Simulation summary

[GGA-PBEsol] Zr5CuSn3 in #193, uniaxial strain ε = +1.5% along [0001]: density of states within about 0.4 eV of the Fermi level = 0.787 states/eV per atom, energy relative to the unstrained cell = 2.663 meV/atom, uniaxial stress, positive in tension = 2.805 GPa
[PET-OMat-S (machine-learned potential)] Ta6CN2 in #163: transverse speed of sound in a polycrystal = 2.878 km/s, elastic Debye temperature = 401.1 K
[LAK] GaAlNAs in #156: volume = 16.6 Å³ per atom
[GGA-PBE] BaSc2HfO6 in #123: hole mass (harmonic mean over directions) = 1.028 m_e
[GGA-PBE] Na2CaOF2 in P4/mmm, -0.5% biaxial strain in the (001) plane: volume = 16.8 Å³ per atom
[PBE+D3(BJ)] InB5P6 in Amm2: energy of formation = 0.29 eV per atom
[r²SCAN+rVV10] CrO3 in Ama2, -3.6% biaxial strain in the (001) plane: hole mass (harmonic mean over directions) = 2.307 m_e, energy relative to the unstrained cell = 8.436 meV/atom, mean in-plane stress, positive in tension = -2.911 GPa
[GGA-PBEsol] PbCdGeS4 in #82, biaxial ε∥ = +2.4%, (001) plane: energy relative to the unstrained cell = 2.977 meV/atom, mean in-plane stress, positive in tension = 0.785 GPa
[GGA-PBEsol] HfZr4O10 in #87: theoretical smallest direct gap = 3.642 eV
[GGA-PBE] AgCu2Al in #187 (remark: doubtful): density of states within about 0.2 eV of the Fermi level = 0.209 states/eV per atom
[GFN1-xTB (tight binding)] rock-salt TiN, uniaxial strain ε = -1% along [001]: lowest optical phonon at the zone centre (negative if imaginary) = 274.6 cm⁻¹
[PET-OMat-S (machine-learned potential)] TiRuNi2Si8 in #10 (remark: without LO-TO splitting): top optical phonon = 416 cm⁻¹
[GGA-PBE] Sb2S2Te in #139, 2 GPa (remark: doubtful): density of states within about 0.2 eV of the Fermi level = 0.117 states/eV per atom
[GGA-PBE] Zr2TiPdSi4 in Pm: density of states within about 0.2 eV of the Fermi level = 0.539 states/eV per atom
[GGA-PBE] Sn4S5Se3 in #8, biaxial ε∥ = -1.5%, (001) plane: energy relative to the unstrained cell = 3.124 meV/atom, mean in-plane stress, positive in tension = -1.316 GPa
[PET-OMat-S (machine-learned potential)] B2 CoAl in #221: bulk modulus = 176 GPa [experiment: bulk modulus 162 GPa (CsCl type)]
[GGA-PBEsol] B3N2As in #44: density of states within about 0.2 eV of the Fermi level = 0.022 states/eV per atom
[PBE+D3(BJ)] WTiSSe3 in #156: density of states within about 0.2 eV of the Fermi level = 0.286 states/eV per atom
[r²SCAN+D3(BJ)] SnCl4 in #13, biaxial ε∥ = +0.8%, (001) plane: energy relative to the unstrained cell = 0.011 meV/atom, mean in-plane stress, positive in tension = 0.191 GPa
[PET-OMat-S (machine-learned potential)] Mg4OsN4 in #215: shear modulus (Hill average) = 65.83 GPa, Young's modulus (Hill average) = 168.5 GPa, elastic constant C11 = 228.0 GPa, elastic constant C12 = 77.57 GPa, elastic constant C44 = 60.22 GPa, Poisson's ratio (Hill average) = 0.280
[GGA-PBEsol] CuCo2O4 in #160, uniaxial strain ε = +3% along [0001]: volume = 9.4 Å³ per atom
[HSE06@PBE] GaSe, 2D sheet, in the GaTe lattice: electron affinity = 4.13 eV
[GGA-PBEsol] CsLaCl4 in #166, 4.5 GPa: lattice constant a = 4.853 Å, lattice constant c = 25.14 Å, density = 4.019 g/cm³, mean distance to the nearest neighbour = 2.838 Å, shortest distance from Cs to its first shell of neighbours = 3.181 Å, longest distance from Cs to its first shell of neighbours = 3.444 Å
[GGA-PBEsol] WFe2Al in #225 (remark: not the ground state): volume = 12.1 Å³ per atom